Computed values

| compound | system | functional | remark | result |
|---|---|---|---|---|
| theta-Al₂O₃ | nitrogen on the oxygen site, charge +2, spin 1/2, on the O site with 3 Al at a mean 1.83 Å, about C1 symmetry, nucleus: Al with 3 O at 1.72 to 1.75 Å and 1 N at 1.91 Å, 1.91 Å from the atom with the most spin | r2SCAN on HSE06 geometries | - | ²⁷Al quadrupolar coupling constant 8.76 MHz; Voronoi atomic spin population ρ 0.001 electrons |
| 6-cation-layer α-Ga₂O₃(101̄0) slab (corundum, R3̄c) in vacuum | clean slab, indexed to a 5.0 × 5.0 × 13.4 Å bulk cell | r2SCAN+rVV10 | not checked against measurements | average bond length in cation layer 1 from the surface (averaged over both surfaces) 1.860 angstrom; average bond length in cation layer 2 from the surface (averaged over both surfaces) 1.991 angstrom; average bond length in cation layer 3 from the surface (averaged over both surfaces) 1.968 angstrom |
| NaCl-type MgO with 1 Ba substituted for Mg per 16 formula units | zero applied stress | r2SCAN+rVV10 | not checked against measurements | energy relative to 0.937 rock-salt MgO + 0.063 rock-salt BaO 314.7 meV per formula unit |
| hydroxylated monoclinic ZrO2(-111), with 4.5 bridging OH per nm² | reaction [C4H9S]* + MoCl5 → Cl* + [C4H9S]MoCl4 at a full inhibitor layer of butanethiol (bound by BuSH + OH* → C4H9S* + H2O; 3.0 per nm²), 1.33 nm² cell, gas at 10 Pa | transition-state theory on rev-vdW-DF2//r2SCAN+rVV10 | not checked against measurements; no saddle was found; the products lie above the transition state; with estimated vibrations | log10 of the reactive sticking coefficient at 400 °C 0.0 |